Simulation summary

Compound & Space group & System & Functional & Calculated band gap [eV] \\
\hline
Ir$_{7}$NiGe$_{4}$ & C2/m & - & N12 & 0.0 \\
(10-11)-oriented Au$_{4}$Zn surface & R-3m & 7.5 Å thick film & HSE & 0.0 \\
Hf$_{2}$CBi & P6$_{3}$/mmc & - & HSE & 0.0 \\
(001)-oriented Ti$_{5}$WRu$_{6}$ surface & Immm & 12.9 Å thick film & GAM & 0.0 \\